First-principles data

## ReO3-type titanous fluoride
optB88-vdW results
calculated energy gap: 0.00 eV